First-principles data

At the r2SCAN level, BaCoNiP2 (I-4m2) shows a mean atoms-in-molecules (AIM) basin volume for Ba of 24.9 Å^3, a mean atoms-in-molecules (AIM) basin volume for Co of 12.0 Å^3, a mean atoms-in-molecules (AIM) basin volume for Ni of 12.2 Å^3 and a mean atoms-in-molecules (AIM) basin volume for P of 20.8 Å^3.

At the r2SCAN level, Ba2ZnH6 (Fm-3m) shows a mean atoms-in-molecules (AIM) basin volume for Ba of 25.6 Å^3, a mean atoms-in-molecules (AIM) basin volume for Zn of 11.4 Å^3 and a mean atoms-in-molecules (AIM) basin volume for H of 10.3 Å^3.

At the r2SCAN+U level, monoclinic bismuth chromite shows a mean atoms-in-molecules (AIM) basin volume for Bi of 17.1 Å^3, a mean atoms-in-molecules (AIM) basin volume for Cr of 7.6 Å^3 and a mean atoms-in-molecules (AIM) basin volume for O of 11.6 Å^3.

At the r2SCAN level, TaFeRuGe (F-43m) shows a mean atoms-in-molecules (AIM) basin volume for Ta of 13.2 Å^3, a mean atoms-in-molecules (AIM) basin volume for Fe of 11.8 Å^3, a mean atoms-in-molecules (AIM) basin volume for Ru of 16.8 Å^3 and a mean atoms-in-molecules (AIM) basin volume for Ge of 14.4 Å^3.

According to r2SCAN, Ba8PdAu4 (R-3m) has a mean atoms-in-molecules (AIM) basin volume for Ba of 43.9 Å^3, a mean atoms-in-molecules (AIM) basin volume for Pd of 45.7 Å^3 and a mean atoms-in-molecules (AIM) basin volume for Au of 46.5 Å^3.

At the r2SCAN level, YScPdPt (Amm2) shows a mean atoms-in-molecules (AIM) basin volume for Y of 14.8 Å^3, a mean atoms-in-molecules (AIM) basin volume for Sc of 11.8 Å^3, a mean atoms-in-molecules (AIM) basin volume for Pd of 26.1 Å^3 and a mean atoms-in-molecules (AIM) basin volume for Pt of 29.1 Å^3.

According to r2SCAN, MoNiPt2 (I4/mmm) has a mean atoms-in-molecules (AIM) basin volume for Mo of 12.6 Å^3, a mean atoms-in-molecules (AIM) basin volume for Ni of 10.7 Å^3 and a mean atoms-in-molecules (AIM) basin volume for Pt of 16.5 Å^3.

According to r2SCAN, Ta2MnB2 (Immm) has a mean atoms-in-molecules (AIM) basin volume for Ta of 12.8 Å^3, a mean atoms-in-molecules (AIM) basin volume for Mn of 11.0 Å^3 and a mean atoms-in-molecules (AIM) basin volume for B of 10.0 Å^3.

At the r2SCAN level, Ca2MgPt4Sn3 (P-4m2) shows a mean atoms-in-molecules (AIM) basin volume for Ca of 14.8 Å^3, a mean atoms-in-molecules (AIM) basin volume for Mg of 6.3 Å^3, a mean atoms-in-molecules (AIM) basin volume for Pt of 29.3 Å^3 and a mean atoms-in-molecules (AIM) basin volume for Sn of 21.7 Å^3.

At the r2SCAN level, ScPdP (P21/m) shows a mean atoms-in-molecules (AIM) basin volume for Sc of 10.5 Å^3, a mean atoms-in-molecules (AIM) basin volume for Pd of 17.7 Å^3 and a mean atoms-in-molecules (AIM) basin volume for P of 19.2 Å^3.

At the r2SCAN+rVV10 level, C7H9NO2 (P-1) shows a mean atoms-in-molecules (AIM) basin volume for C of 9.0 Å^3, a mean atoms-in-molecules (AIM) basin volume for H of 4.9 Å^3, a mean atoms-in-molecules (AIM) basin volume for O of 16.1 Å^3 and a mean atoms-in-molecules (AIM) basin volume for N of 14.0 Å^3.

At the r2SCAN level, La5Ta2O12 (C2/m) shows a mean atoms-in-molecules (AIM) basin volume for La of 19.0 Å^3, a mean atoms-in-molecules (AIM) basin volume for Ta of 9.8 Å^3 and a mean atoms-in-molecules (AIM) basin volume for O of 15.2 Å^3.

At the r2SCAN+rVV10 level, Sr3AuSn3Bi2 (P-62m) shows a mean atoms-in-molecules (AIM) basin volume for Sr of 20.7 Å^3, a mean atoms-in-molecules (AIM) basin volume for Au of 27.8 Å^3, a mean atoms-in-molecules (AIM) basin volume for Sn of 32.5 Å^3 and a mean atoms-in-molecules (AIM) basin volume for Bi of 43.4 Å^3.

According to r2SCAN+rVV10, Na3Sc3CrTe8 (R-3m) has a mean atoms-in-molecules (AIM) basin volume for Na of 10.0 Å^3, a mean atoms-in-molecules (AIM) basin volume for Sc of 11.6 Å^3, a mean atoms-in-molecules (AIM) basin volume for Cr of 12.7 Å^3 and a mean atoms-in-molecules (AIM) basin volume for Te of 44.8 Å^3.

At the r2SCAN level, ScZrTi2N4 (P2/m) shows a mean atoms-in-molecules (AIM) basin volume for Sc of 8.5 Å^3, a mean atoms-in-molecules (AIM) basin volume for Zr of 10.8 Å^3, a mean atoms-in-molecules (AIM) basin volume for Ti of 8.0 Å^3 and a mean atoms-in-molecules (AIM) basin volume for N of 12.2 Å^3.

According to r2SCAN+rVV10, MgGaAlTe3Se (P1) has a mean atoms-in-molecules (AIM) basin volume for Mg of 7.5 Å^3, a mean atoms-in-molecules (AIM) basin volume for Ga of 17.2 Å^3, a mean atoms-in-molecules (AIM) basin volume for Al of 7.9 Å^3, a mean atoms-in-molecules (AIM) basin volume for Te of 46.6 Å^3 and a mean atoms-in-molecules (AIM) basin volume for Se of 39.4 Å^3.

According to r2SCAN, La2Pt4Ga3P (P-4m2) has a mean atoms-in-molecules (AIM) basin volume for La of 20.9 Å^3, a mean atoms-in-molecules (AIM) basin volume for Pt of 23.1 Å^3, a mean atoms-in-molecules (AIM) basin volume for Ga of 13.7 Å^3 and a mean atoms-in-molecules (AIM) basin volume for P of 16.4 Å^3.

At the r2SCAN level, BaMgZn2Ga2 (P-3m1) shows a mean atoms-in-molecules (AIM) basin volume for Ba of 29.3 Å^3, a mean atoms-in-molecules (AIM) basin volume for Mg of 6.6 Å^3, a mean atoms-in-molecules (AIM) basin volume for Zn of 22.4 Å^3 and a mean atoms-in-molecules (AIM) basin volume for Ga of 26.0 Å^3.

According to r2SCAN+rVV10, Rb2CdAsH (P21/m) has a mean atoms-in-molecules (AIM) basin volume for Rb of 31.1 Å^3, a mean atoms-in-molecules (AIM) basin volume for Cd of 26.5 Å^3, a mean atoms-in-molecules (AIM) basin volume for As of 44.9 Å^3 and a mean atoms-in-molecules (AIM) basin volume for H of 15.6 Å^3.

According to r2SCAN+U, Mn3Cr3Te2O16 (P1) has a mean atoms-in-molecules (AIM) basin volume for Mn of 7.2 Å^3, a mean atoms-in-molecules (AIM) basin volume for Cr of 7.8 Å^3, a mean atoms-in-molecules (AIM) basin volume for Te of 8.8 Å^3 and a mean atoms-in-molecules (AIM) basin volume for O of 12.9 Å^3.

According to r2SCAN+U, Na2NpCl5 (Cmcm) has a mean atoms-in-molecules (AIM) basin volume for Na of 9.7 Å^3, a mean atoms-in-molecules (AIM) basin volume for Np of 21.9 Å^3 and a mean atoms-in-molecules (AIM) basin volume for Cl of 36.5 Å^3.

At the r2SCAN level, Ca4Ti3O10 (I4/mmm) shows a mean atoms-in-molecules (AIM) basin volume for Ca of 12.1 Å^3, a mean atoms-in-molecules (AIM) basin volume for Ti of 6.4 Å^3 and a mean atoms-in-molecules (AIM) basin volume for O of 13.3 Å^3.

At the r2SCAN level, Dy7Ir2Te2 (Imm2) shows a mean atoms-in-molecules (AIM) basin volume for Dy of 20.6 Å^3, a mean atoms-in-molecules (AIM) basin volume for Ir of 36.3 Å^3 and a mean atoms-in-molecules (AIM) basin volume for Te of 37.8 Å^3.

At the r2SCAN level, LaY3Mg4 (P4/mmm) shows a mean atoms-in-molecules (AIM) basin volume for La of 32.3 Å^3, a mean atoms-in-molecules (AIM) basin volume for Y of 24.5 Å^3 and a mean atoms-in-molecules (AIM) basin volume for Mg of 30.7 Å^3.

At the r2SCAN level, Dy2Pd2Cd (P4/mbm) shows a mean atoms-in-molecules (AIM) basin volume for Dy of 17.0 Å^3, a mean atoms-in-molecules (AIM) basin volume for Pd of 24.3 Å^3 and a mean atoms-in-molecules (AIM) basin volume for Cd of 25.5 Å^3.

At the r2SCAN level, Y3Si (Pnma) shows a mean atoms-in-molecules (AIM) basin volume for Y of 25.0 Å^3 and a mean atoms-in-molecules (AIM) basin volume for Si of 37.2 Å^3.

According to r2SCAN, Cu7Ag2Au2 (P-1) has a mean atoms-in-molecules (AIM) basin volume for Cu of 12.0 Å^3, a mean atoms-in-molecules (AIM) basin volume for Ag of 16.3 Å^3 and a mean atoms-in-molecules (AIM) basin volume for Au of 19.3 Å^3.

According to r2SCAN, Ta6NbRu2 (C2/m) has a mean atoms-in-molecules (AIM) basin volume for Ta of 16.4 Å^3, a mean atoms-in-molecules (AIM) basin volume for Nb of 15.1 Å^3 and a mean atoms-in-molecules (AIM) basin volume for Ru of 19.5 Å^3.

According to r2SCAN, HfTiAg2 (P4mm) has a mean atoms-in-molecules (AIM) basin volume for Hf of 19.0 Å^3, a mean atoms-in-molecules (AIM) basin volume for Ti of 13.3 Å^3 and a mean atoms-in-molecules (AIM) basin volume for Ag of 20.2 Å^3.

According to r2SCAN, Sc8RhPd2 (C2/m) has a mean atoms-in-molecules (AIM) basin volume for Sc of 13.9 Å^3, a mean atoms-in-molecules (AIM) basin volume for Rh of 41.5 Å^3 and a mean atoms-in-molecules (AIM) basin volume for Pd of 37.8 Å^3.

At the r2SCAN level, YMg2Pt3 (P4/mmm) shows a mean atoms-in-molecules (AIM) basin volume for Y of 13.5 Å^3, a mean atoms-in-molecules (AIM) basin volume for Mg of 5.5 Å^3 and a mean atoms-in-molecules (AIM) basin volume for Pt of 27.0 Å^3.

At the r2SCAN level, CaAu2InAl (P4/nmm) shows a mean atoms-in-molecules (AIM) basin volume for Ca of 14.8 Å^3, a mean atoms-in-molecules (AIM) basin volume for Au of 31.6 Å^3, a mean atoms-in-molecules (AIM) basin volume for In of 22.4 Å^3 and a mean atoms-in-molecules (AIM) basin volume for Al of 8.4 Å^3.